α-cristobalite SiO2(101) with 4.9 single silanols per nm², band of the Hf-O stretch of OH bonded to Hf (one mode per cell) at the reacting site after the step O-Hf(C5H5)(NMe2)(OH)* + H2O → O-Hf(C5H5)(OH)2* + HNMe2 (earlier: HfCp(NMe2)3 binds at O-H and loses NMe2 as HNMe2, then H2O replaces the grafted group's NMe2 with OH, releasing HNMe2), 1.6 nm² cell by rev-vdW-DF2 (remark: not checked against measurements; the product may have lower forms; less sure, as it couples to atoms that were held) -> infrared intensity per cell for polarization perpendicular to the surface 0.1 km/mol